DFT results

Q: What does VASP (r²SCAN) give for Al-doped Si (1×10¹³ cm⁻³) under +0.5% strain?
A: The binding energy (BE) is 38.7 meV and the √⟨r²⟩ is 2.73 nm.

Q: What does VASP (PBEsol) give for Mg-doped GaP (5×10¹⁶ cm⁻³) under +0.6% strain?
A: The binding energy (BE) is 42.7 meV, the √⟨r²⟩ is 2.61 nm and the temperature at which carriers freeze out is 142 K.